Calculated properties

compound  symmetry  functional  result
BaAuGe3  I4mm, No. 107  r²SCAN  electric field gradient (EFG) Vzz at gold nuclei -2.75 ×10²¹ V/m²; (Vxx − Vyy)/Vzz at the Au site 0.00
BaLaAuS3  Pnma, No. 62  r2SCAN+rVV10  electric field gradient (EFG) Vzz at gold nuclei -12.6 ×10²¹ V/m²; (Vxx − Vyy)/Vzz at the Au site 0.72; absolute value of eQV_zz/h at the gold nucleus 166 MHz; highest pure quadrupole resonance frequency of gold 90.0 MHz